[LAK on r2SCAN geometries] amorphous InGaZnO4 (cooled at 270 K/ps), In atom (bonded to 6 O; 3.85 Å from the defect) at an O vacancy holding one H (charge +1; as H on metal; the missing O was bonded to 1 In and 3 Zn; nearest metals Zn at 1.9 Å, Zn at 2.3 Å, In at 2.6 Å, Zn at 2.9 Å and Ga at 3.2 Å) (remark: such values missed their lab check, which had only other elements; a learned potential made the glass; includes a lasting rearrangement of the glass): C_Q(¹¹⁵In) = 249 MHz